{"formula": "Dy3NSe3", "sg": "Pnma, no. 62", "xc": "r²SCAN+rVV10", "interband spacing to the next-higher band at the electron band edge [eV]": 0.42, "smallest separation ΔE_min to the next band for near-edge hole states [eV]": 0.00, "hole effective mass in the lightest direction [m₀]": 0.60, "effective hole mass mh* along the direction of largest mass [m₀]": 1.53, "splitting between the spin-up and spin-down valence band maxima [eV]": 0.00, "splitting between the top two valence bands at the VBM [eV]": 0.01}
{"formula": "SrCeN2", "sg": "R-3m, no. 166", "xc": "r2SCAN", "interband spacing to the next-higher band at the electron band edge [eV]": 0.42, "smallest separation ΔE_min to the next band for near-edge hole states [eV]": 0.00, "hole effective mass in the lightest direction [m₀]": 1.04, "effective hole mass mh* along the direction of largest mass [m₀]": 1.35, "splitting between the spin-up and spin-down valence band maxima [eV]": 0.00, "splitting between the top two valence bands at the VBM [eV]": 0.04}